DFT results

* wurtzite AlN (space group P63mc), O on N's site, charge -1, O relaxed off the site: r2SCAN off-center displacement of O 0.89 Å
* zinc-blende GaAs (space group F-43m), O on As's site, charge -1, O relaxed off the site: r2SCAN off-center displacement of O 0.80 Å
* zinc-blende BP (space group F-43m), O on P's site, neutral, 1 unpaired electron: r2SCAN off-center displacement of O 0.45 Å